Computed values

Compound; Symmetry; System; Method; Remark; Magnetic moment per atom [μ_B/atom]
Co8AgNiPt2; P2/m, no. 10; on the lattice of Pt2NiAgCu8; HSE06 hybrid DFT; -; 1.47
InFeMn6O2; Fm-3m, no. 225; -; revTPSS; -; 2.28
PuCo2; Fd-3m; -; DFT-LDA; doubtful; 1.14
ZrVCrN3; P3m1, no. 156; -; WC; -; 0.38